Calculated properties

1. SiGeO₄ (space group #1), P1 order with 62% unlike pairs: RPBE+D3 (remark: doubtful: it includes the strain energy of another functional's geometry) relative energy vs. P21 ordering -21.54 meV atom⁻¹